DFT results

1. interstitial Na in amorphous In₂O₃, q = +1, mean over supercells: PBEsol on r2SCAN geometries (remark: not checked against measurements; a learned potential made the glass) barrier to migrate 10 Å from its lowest site 2.02 eV
2. splitting of surface-bound H₂O into surface-bound OH and one H adatom on Ru(0001) with C6H5C2H5 preadsorbed at an areal density of 1.3 nm⁻², 1.59 nm² cell, PhEt: ethylbenzene: rev-vdW-DF2 O-H distance in the transition state (breaking bond) 1.42 Å, magnitude of the transition state's imaginary frequency (rigid slab) 1147 cm-1, net Bader charge on the adsorbate in the transition state -0.40 e, zero-point correction to the forward barrier -0.20 eV